Ti4C3Se (R-3m) was studied in r2SCAN, where its shear modulus equals 140 GPa and its Young's modulus equals 341 GPa. Within HSE06, MnGeO4 (Pnma) is found to have a calculated least direct gap of 3.38 eV and a calculated band gap with spin-orbit coupling of 3.34 eV. Within r2SCAN+D4, Ti2Nb4N3Cl5F (Cm) (remark: the magnetic order is undecided) is found to have a net magnetic moment of 0.04 μB/atom. Within r2SCAN+rVV10, PbLu2Se4 (Pnma) is found to have a volume of 26.3 Å³/atom. Within r2SCANh, Li12AuZr4Nb3Te8O48 (P1) is found to have a net magnetic moment of 0.00 μB/atom. Ti2V10W3Ag5 (P4/mmm) was studied in r2SCAN (remark: the magnetic order is undecided), where its net magnetic moment equals 0.00 μB/atom. Within r2SCAN+rVV10, β-SrCN2 is found to have a bulk modulus of 65 GPa. Within r2SCAN+U, scaled to measurement, MgSO4 (I4_1/a) is found to have an energy of Mn²⁺'s emission from r2SCAN+U of 2.17 eV.